Computed values

| Crystal | Space group | Method | Result |
|---|---|---|---|
| Au<sub>2</sub>PtPd<sub>2</sub> | C2/m | DFT-r2SCAN | EFG tensor eigenvalue V<sub>zz</sub> for Au -5.23 ×10²¹ V/m²; η of the EFG at Au 0.26; Au quadrupolar coupling magnitude 69.2 MHz; Au NQR frequency ν<sub>NQR</sub> (highest line) 35.0 MHz |
| GaPtRhTi | I-4m2 | DFT-r2SCAN | EFG tensor eigenvalue V<sub>zz</sub> for Pt 0.18 ×10²¹ V/m²; η of the EFG at Pt 0.00 |
| AuTi<sub>2</sub>C | Cmcm | DFT-r2SCAN | EFG tensor eigenvalue V<sub>zz</sub> for Au 18.9 ×10²¹ V/m²; η of the EFG at Au 0.02; Au quadrupolar coupling magnitude 249 MHz; Au NQR frequency ν<sub>NQR</sub> (highest line) 125 MHz |
| Cd<sub>4</sub>HgSe<sub>5</sub> | R3m | r2SCAN+rVV10 | EFG tensor eigenvalue V<sub>zz</sub> for Hg -0.69 ×10²¹ V/m²; η of the EFG at Hg 0.00; Hg quadrupolar coupling magnitude 6.42 MHz; Hg NQR frequency ν<sub>NQR</sub> (highest line) 3.21 MHz |
| Pt<sub>3</sub>Ag<sub>3</sub>Te<sub>8</sub> | R-3m | r2SCAN+rVV10 | EFG tensor eigenvalue V<sub>zz</sub> for Pt -8.52 ×10²¹ V/m²; η of the EFG at Pt 0.97 |
| ZnIrMgSi | P-3m1 | DFT-r2SCAN | EFG tensor eigenvalue V<sub>zz</sub> for Ir -4.83 ×10²¹ V/m²; η of the EFG at Ir 0.00; Ir quadrupolar coupling magnitude 95.3 MHz; Ir NQR frequency ν<sub>NQR</sub> (highest line) 47.7 MHz |
| Os<sub>2</sub>NiBa<sub>4</sub>O<sub>12</sub> | R-3m | r2SCAN+U | EFG tensor eigenvalue V<sub>zz</sub> for Os -5.63 ×10²¹ V/m²; η of the EFG at Os 0.00 |
| InAu<sub>2</sub>Ag<sub>6</sub> | C2/c | DFT-r2SCAN | EFG tensor eigenvalue V<sub>zz</sub> for Au -1.27 ×10²¹ V/m²; η of the EFG at Au 0.15; Au quadrupolar coupling magnitude 16.7 MHz; Au NQR frequency ν<sub>NQR</sub> (highest line) 8.40 MHz |
| Ga<sub>5</sub>AuCa<sub>2</sub> | Cmcm | DFT-r2SCAN | EFG tensor eigenvalue V<sub>zz</sub> for Au 32.5 ×10²¹ V/m²; η of the EFG at Au 0.08; Au quadrupolar coupling magnitude 429 MHz; Au NQR frequency ν<sub>NQR</sub> (highest line) 215 MHz |
| Ca2AgAu | Pmc21 | DFT-r2SCAN | EFG tensor eigenvalue V<sub>zz</sub> for Au 13.1 ×10²¹ V/m²; η of the EFG at Au 0.57; Au quadrupolar coupling magnitude 174 MHz; Au NQR frequency ν<sub>NQR</sub> (highest line) 91.6 MHz |
| GaPtY | Pnma | DFT-r2SCAN | EFG tensor eigenvalue V<sub>zz</sub> for Pt 27.6 ×10²¹ V/m²; η of the EFG at Pt 0.32 |
| IrInSr<sub>2</sub>O<sub>6</sub> | P2<sub>1</sub>/c | DFT-r2SCAN | EFG tensor eigenvalue V<sub>zz</sub> for Ir 25.1 ×10²¹ V/m²; η of the EFG at Ir 0.18; Ir quadrupolar coupling magnitude 495 MHz; Ir NQR frequency ν<sub>NQR</sub> (highest line) 249 MHz |
| Pt<sub>2</sub>Sr<sub>3</sub>Ge<sub>4</sub> | C2/m | DFT-r2SCAN | EFG tensor eigenvalue V<sub>zz</sub> for Pt 12.5 ×10²¹ V/m²; η of the EFG at Pt 0.16 |
| YNi4Au3O12 | Im-3 | r2SCAN+U | EFG tensor eigenvalue V<sub>zz</sub> for Au -12.1 ×10²¹ V/m² |
| Ir<sub>2</sub>MgPa<sub>2</sub> | P4/mbm | DFT-r2SCAN | EFG tensor eigenvalue V<sub>zz</sub> for Ir 27.5 ×10²¹ V/m²; η of the EFG at Ir 0.72 |
| Zn<sub>2</sub>Au<sub>4</sub>La | I4/mmm | DFT-r2SCAN | EFG tensor eigenvalue V<sub>zz</sub> for Au 14.7 ×10²¹ V/m²; η of the EFG at Au 0.41 |